At the DFT (PBEsol) level, SnHf2SiO8 (C2/m) (remark: doubtful: two programs disagree under PBEsol) shows an isotropic Poisson ratio (VRH) of 0.280 and a polycrystalline longitudinal elastic wave velocity vl of 6.904 km/s. At the DFT-LDA level, zinc-blende BeSe shows an isotropic Poisson ratio (VRH) of 0.226, a polycrystalline longitudinal elastic wave velocity vl of 5.989 km/s, a speed of sound (shear waves, polycrystal) of 3.563 km/s and a Debye temperature (elastic) of 461.2 K. According to HSEsol, Ta₃As (Pm3̄n, No. 223) has an isotropic Poisson ratio (VRH) of 0.292, a polycrystalline longitudinal elastic wave velocity vl of 4.779 km/s, a speed of sound (shear waves, polycrystal) of 2.589 km/s and a Debye temperature (elastic) of 338.3 K. At the HSE06 hybrid DFT level, Ra₂CdSeO₆ (Fm3̄m, No. 225) shows an isotropic Poisson ratio (VRH) of 0.300, a polycrystalline longitudinal elastic wave velocity vl of 4.753 km/s, a speed of sound (shear waves, polycrystal) of 2.541 km/s and a Debye temperature (elastic) of 349.3 K. At the DFT (PBEsol) level, TiAl₇ (Fm3̄m, No. 225) shows an isotropic Poisson ratio (VRH) of 0.329, a polycrystalline longitudinal elastic wave velocity vl of 6.852 km/s, a speed of sound (shear waves, polycrystal) of 3.462 km/s and a Debye temperature (elastic) of 459.2 K. At the DFT (PBEsol) level, TiMnIrSn (F4̄3m, No. 216) shows an isotropic Poisson ratio (VRH) of 0.299, a polycrystalline longitudinal elastic wave velocity vl of 5.510 km/s, a speed of sound (shear waves, polycrystal) of 2.950 km/s and a Debye temperature (elastic) of 401.1 K. According to DFT (PBEsol), KSrP (F4̄3m, No. 216) has an isotropic Poisson ratio (VRH) of 0.288, a polycrystalline longitudinal elastic wave velocity vl of 4.289 km/s, a speed of sound (shear waves, polycrystal) of 2.341 km/s and a Debye temperature (elastic) of 242.5 K. According to DFT (PBEsol), Ba2ZrMnO6 (Fm-3m) (remark: not the ground state) has an isotropic Poisson ratio (VRH) of 0.243, a polycrystalline longitudinal elastic wave velocity vl of 6.908 km/s, a speed of sound (shear waves, polycrystal) of 4.024 km/s and a Debye temperature (elastic) of 566.9 K. According to r2SCAN meta-GGA, SnPbTi₂O₆ (I4mm, No. 107) (remark: doubtful: two programs disagree under PBEsol) has an isotropic Poisson ratio (VRH) of 0.257, a polycrystalline longitudinal elastic wave velocity vl of 4.547 km/s, a speed of sound (shear waves, polycrystal) of 2.599 km/s and a Debye temperature (elastic) of 363.1 K. At the r2SCAN meta-GGA level, Ba₂GaNbO₆ (Fm3̄m, No. 225) shows an isotropic Poisson ratio (VRH) of 0.267, a polycrystalline longitudinal elastic wave velocity vl of 6.607 km/s, a speed of sound (shear waves, polycrystal) of 3.723 km/s and a Debye temperature (elastic) of 522.7 K. At the DFT (PBEsol) level, Y₃SiC (Pm3̄m, No. 221) shows an isotropic Poisson ratio (VRH) of 0.200, a polycrystalline longitudinal elastic wave velocity vl of 6.199 km/s, a speed of sound (shear waves, polycrystal) of 3.796 km/s and a Debye temperature (elastic) of 449.3 K. According to DFT (PBEsol), YCu₂Sn (Fm3̄m, No. 225) has an isotropic Poisson ratio (VRH) of 0.328, a polycrystalline longitudinal elastic wave velocity vl of 4.372 km/s, a speed of sound (shear waves, polycrystal) of 2.213 km/s and a Debye temperature (elastic) of 284.8 K.